Calculated properties

Formula, Case, Theory, Remark, Sliding energy barrier [meV per unit cell], E_barrier/A for interlayer sliding [meV Å⁻²]
R-type 2L-BN in a sliding-induced stacking transition from Ab Bc to Ab Ca, "under a vertical pressure of 1 GPa, sites lettered from the bottom, anions in capitals", rev-vdW-DF2, not checked against measurements; this method probably binds layers somewhat too strongly, 5.46, 1.002